First-principles data

Within LAK, a sheet of WSSe (two layers, parallel, S over Se) (remark: doubtful) is found to have an ionization potential of 4.4 eV.
Within rev-vdW-DF2, a 2D sheet of GeSb₂Te₄ (two monolayers stacked with a 180° twist, tellurium above tellurium) (remark: doubtful) is found to have an ionization potential of 4.4 eV.
A 2D sheet of molybdenum telluride (MoTe₂) (bilayer, 0° twist, Te atop Te) was studied in DFT (LDA), where its ionization potential equals 5.1 eV.
A 2D sheet of tungsten telluride (WTe₂) (double layer, interlayer rotation 180°, Te at the W top site) was studied in DFT-HSE06 (remark: doubtful: the step to a band edge, which was taken from another method's bands, may not hold here), where its ionization potential equals 5.0 eV.
Within r2SCAN+D3(BJ), a 2D sheet of InGaSSe (double layer, interlayer rotation 180°, S at the Ga top site) (remark: doubtful) is found to have an ionization potential of 5.5 eV.
Within DFT-r2SCAN, a 2D sheet of Ga₂SeS (double layer, interlayer rotation 180°, Se at the S top site) (remark: doubtful) is found to have an ionization potential of 6.3 eV.